At the DFT (r2SCAN) level, neutral vanadium on the Mo site in V3Mo2 (R-3m) (35-atom host supercell) shows a density of states within about 0.4 eV of the Fermi level of 0.983 states/eV per atom.
At the vdW-DF3-opt2 level, ZnInGa (P4/nmm) shows a density of states within about 0.4 eV of the Fermi level of 0.409 states/eV per atom.
According to hybrid DFT (HSE06), NbAu2 (Cmcm) has a density of states within about 0.4 eV of the Fermi level of 0.368 states/eV per atom.
At the DFT (r2SCAN) level, La2H5 (I41/amd) shows a density of states within about 0.4 eV of the Fermi level of 0.169 states/eV per atom.
At the DFT (PBEsol) level, As substituting for Si (next to 1 Mo, 5 Si and 4 W) in HfW2MoSi8 (Fmmm) (1 in 16) shows a density of states within about 0.4 eV of the Fermi level of 0.279 states/eV per atom.
At the rev-vdW-DF2 level, substitutional Cd on the Mn site in YMnCo4 (F-43m) (1/4 substitution) shows a density of states within about 0.4 eV of the Fermi level of 1.143 states/eV per atom, a spin polarisation near the Fermi level of -64.07 %, a net spin moment of the cell of 32.92 μB and a largest spin moment on one atom of 3.627 μB.
According to DFT (PBEsol), Zn4In4Ga3Ge (P1) has a density of states within about 0.4 eV of the Fermi level of 0.347 states/eV per atom and an energy of mixing from ZnInGa and ZnInGe in the C2/m structure of -0.987 meV/atom.
At the DFT (r2SCAN) level, substitutional Sc on the Hf site in MgHfZrPd (P4mm) (1/8 substitution) shows a density of states within about 0.4 eV of the Fermi level of 0.558 states/eV per atom.
According to hybrid DFT (HSE06), TiPdZn2 (F-43m) has a density of states within about 0.4 eV of the Fermi level of 0.382 states/eV per atom.
According to hybrid DFT (HSE06), As substituting for Ni in L10 NiPt (P4/mmm) (25% As) (remark: doubtful: the run may have ended in a false, metastable or unconverged electronic or spin state) has a density of states within about 0.4 eV of the Fermi level of 0.296 states/eV per atom, a spin polarisation near the Fermi level of -15.41 %, a net spin moment of the cell of 4.391 μB and a largest spin moment on one atom of 1.248 μB.
At the OFR2 level, substitutional Ga on the B site in aluminum diboride (AlB2) (P6/mmm) (1/48 substitution) shows a density of states within about 0.4 eV of the Fermi level of 0.128 states/eV per atom.
At the hybrid DFT (HSE06) level, substitutional As on the Sb site in Ni2SnSb (Pmmn) (1/8 substitution) shows a density of states within about 0.4 eV of the Fermi level of 0.342 states/eV per atom.